Simulation summary

HSEsol predicts that a two-dimensional (2D) nanosheet of HfVSnS6 (Cm) (2-layer slab) (remark: doubtful) has a VBM depth below vacuum of 6.95 eV. r2SCAN meta-GGA gives ordered HgS0.6Se0.4(100) surface (C2) (slab thickness = 18.9 Å) a VBM depth below vacuum of 5.91 eV. r2SCAN meta-GGA predicts that the (100) surface of TlAuI6 (C2/m) (21.6 Å film) has a VBM depth below vacuum of 5.92 eV. DFT (PBEsol) gives Mg3SSe2(010) surface (Cc) (slab thickness = 6.2 Å) a VBM depth below vacuum of 5.94 eV.